Simulation summary

crystal, symmetry, theory, result
YRhP, P63/mmc, r²SCAN, magnetic moment 0.0 μB/atom
Mg2ZnP2, P3m1, HSE06, volume 18 Å³/atom
RbBa2SbO, P4/mmm, r2SCAN+rVV10, density 5.26 g/cm³; energy above competing phases 43 meV/atom; cohesive energy 3.88 eV/atom
MgGa2N2, R-3m, PBE0, volume 12 Å³/atom
Na6BiTeF, F-43m, r²SCAN, formation energy -1.2 eV/atom
CdAsP, I212121, HSE06, calculated least direct gap 1.75 eV
CrB-type ThPt, -, r²SCAN, resistivity at 300 K of a square wire 8 nm wide in r2SCAN 24.9 μΩ cm
Sc3Ru2Ag3, P4/mmm, r²SCAN, density 7.88 g/cm³; energy above competing phases -1 meV/atom; cohesive energy 4.59 eV/atom; states at Fermi level 0.34 per eV per atom
CaZn2Al2, I4/mmm, "r2SCAN, from the Fermi surface", mean plasma frequency 6.34 eV
cubic CaAuBi, -, r2SCAN+rVV10, formation energy -0.8 eV/atom
CsGeIBr2, P31, r2SCAN+rVV10, density 4.35 g/cm³; energy above competing phases 5 meV/atom; cohesive energy 2.98 eV/atom
LiHgB3O6, P21/c, HSE06, magnetic moment 0.0 μB/atom